| formula | symmetry | case | method | remark | result |
|---|---|---|---|---|---|
| defect chalcopyrite HgGa2Se4 | I-4 | -2% biaxial strain in the (001) plane | DFT (r2SCAN) | - | hole effective mass m$_{h}$* harmonically averaged over directions 0.285 m₀; strain-induced change in total energy 3.139 meV per atom; mean in-plane stress σ$_{∥}$ (positive = tensile) -0.938 GPa |
| PbBi$_{2}$SnO$_{6}$ | R3 | - | RPBE | - | hole effective mass m$_{h}$* harmonically averaged over directions 1.305 m₀ |
| Na$_{2}$Zn$_{3}$Te$_{4}$ | P$\bar{4}$3m | under biaxial strain of -0.5% in the (111) plane | DFT (LDA) | - | hole effective mass m$_{h}$* harmonically averaged over directions 0.231 m₀; strain-induced change in total energy 0.176 meV per atom; mean in-plane stress σ$_{∥}$ (positive = tensile) -0.167 GPa |
| 2H-PbI$_{2}$ | - | under biaxial strain of -3.6% in the (0001) plane | PBEsol+D3(BJ) | - | hole effective mass m$_{h}$* harmonically averaged over directions 0.376 m₀; strain-induced change in total energy 9.599 meV per atom; mean in-plane stress σ$_{∥}$ (positive = tensile) -1.166 GPa |
| Pb$_{2}$TiSnO$_{6}$ | Pmm2 | - | DFT (r2SCAN) | - | hole effective mass m$_{h}$* harmonically averaged over directions 0.604 m₀ |
| InAuS$_{3}$ | C2/c | under biaxial strain of +2.4% in the (100) plane | DFT-PBE | - | hole effective mass m$_{h}$* harmonically averaged over directions 1.426 m₀; strain-induced change in total energy 3.954 meV per atom; mean in-plane stress σ$_{∥}$ (positive = tensile) 1.105 GPa |
| Li$_{2}$TaSbO$_{6}$ | R3 | - | vdW-DF-C09 | doubtful | hole effective mass m$_{h}$* harmonically averaged over directions 2.148 m₀ |
| CsK$_{3}$Cl$_{4}$ | R$\bar{3}$m | -2.4% uniaxial deformation along [11$\bar{2}$0], cell otherwise fixed | DFT-PBE | - | hole effective mass m$_{h}$* harmonically averaged over directions 1.832 m₀; strain-induced change in total energy 1.945 meV per atom; σ (uniaxial, tension positive) -0.643 GPa |
| ScAgBr$_{4}$ | P2/m | -2.4% uniaxial strain parallel to [001] | PBE+D3(BJ) | - | hole effective mass m$_{h}$* harmonically averaged over directions 1.030 m₀; strain-induced change in total energy 1.459 meV per atom; σ (uniaxial, tension positive) -0.658 GPa |
| BiSbTe3 | - | sheet, +3% biaxial strain in its plane | rSCAN | - | hole effective mass m$_{h}$* harmonically averaged over directions 0.343 m₀ |
| Sr$_{2}$TiPbO$_{6}$ | Amm2 | at a pressure of 3 GPa | DFT-PBE | - | hole effective mass m$_{h}$* harmonically averaged over directions 1.308 m₀ |
| Sn$_{2}$BrI$_{3}$ | P3m1 | - | PBE+D3(BJ) | - | hole effective mass m$_{h}$* harmonically averaged over directions 1.105 m₀; G$_{VRH}$ 7.01 GPa; Hill Young's modulus E$_{H}$ 18.05 GPa; elastic constant C$_{11}$ 27.25 GPa; elastic constant C$_{12}$ 10.68 GPa |
| wurtzite MgTe | - | under biaxial strain of +0.75% in the (0001) plane | rSCAN | - | hole effective mass m$_{h}$* harmonically averaged over directions 0.505 m₀ |
| Pb$_{2}$TiSiO$_{6}$ | Fm$\bar{3}$m | - | DFT (LDA) | - | hole effective mass m$_{h}$* harmonically averaged over directions 0.429 m₀ |
| W4SSe7 | Pm | +1.2% shear strain between [010] and [001] | DFT (LDA) | - | hole effective mass m$_{h}$* harmonically averaged over directions 0.824 m₀ |
| alpha-Si$_{3}$N$_{4}$ | P31c | - | DFT (r2SCAN) | - | hole effective mass m$_{h}$* harmonically averaged over directions 1.369 m₀ |